crystal & system & method & remark & result \\
\hline
(101) surface of α-cristobalite SiO$_{2}$ with 4.9 Q³ silanols/nm² & band of the O-H stretch of OH bonded to Hf (one mode per cell) at the reacting site after the step Hf-O-H* + ZnEt2 → Hf-O-ZnEt* + C2H6 (earlier: HfCl4 binds at O-H and loses Cl as HCl, then H2O replaces the grafted group's Cl with OH, releasing HCl (three times)), 1.6 nm² cell & rev-vdW-DF2 & such values missed their lab check in r2SCAN+rVV10; the product may have lower forms & harmonic wavenumber 3732 cm-1 \\
hydroxylated monoclinic HfO2(-111), with 2.3 terminal OH and 2.3 bridging OH per nm² & band of the symmetric Mo-O stretch of O bonded to Hf and Mo (one mode per cell) at the reacting site after the step O-H* + O-MoO2Cl* → (O)2MoO2* + HCl (earlier: MoO2Cl2 binds at O-H and loses Cl as HCl), 1.3 nm² cell & GGA-PBEsol & such values missed their lab check in r2SCAN+rVV10; other bonds also changed, which the equation doesn't show; the product may have lower forms & harmonic wavenumber 824 cm-1 \\
Si(100)-(2×1), with one NH2 and one H on each dimer, and every NH2 on the same side of the row & band of the wag of NH2 bonded to Si (4 modes per cell) at the reacting site before the step N-H* + MoO2Cl2 → N-MoO2Cl* + HCl, 1.2 nm² cell & GGA-PBEsol & - & harmonic wavenumber (intensity-weighted mean) 521 cm-1 \\
(0001) surface of β-Si$_{3}$N$_{4}$ bearing 6.0 NH$_{2}$ and 6.0 NH per square nanometer & band of the antisymmetric Hf-N stretch of NH2 bonded to Hf (mixed with the rock of NH2 bonded to Hf; one mode per cell) at the reacting site after the step N-Hf(NH2)(NEtMe)2* + NH3 → N-Hf(NH2)2(NEtMe)* + HNEtMe (earlier: Hf(NEtMe)4 binds at N-H and loses NEtMe as HNEtMe, then NH3 replaces the grafted group's NEtMe with NH2, releasing HNEtMe), 1.5 nm² cell & r2SCAN+rVV10 & such values missed their lab check in r2SCAN+rVV10; the product may have lower forms; less sure, as it couples to atoms that were held & harmonic wavenumber 527 cm-1 \\